Computed values

Hf₂VGe₂ [P4/mbm]
functional: DFT-r2SCAN
density of states N(E) averaged over approximately E_F ± 0.2 eV: 0.477 states/eV per atom

W₆PtAl [P4/mmm]
functional: DFT-PBEsol
density of states N(E) averaged over approximately E_F ± 0.2 eV: 0.539 states/eV per atom

MgPd₅ [R32]
functional: OFR2
density of states N(E) averaged over approximately E_F ± 0.2 eV: 1.431 states/eV per atom

Hf₃AgCu₂Zn₃ [P-62m]
functional: DFT-r2SCAN
density of states N(E) averaged over approximately E_F ± 0.2 eV: 0.535 states/eV per atom